Task: estimate the r2SCAN meta-GGA result for the CsCl-type RhBe(100) surface.
Answer: surface energy per unit area 2.4 J m⁻²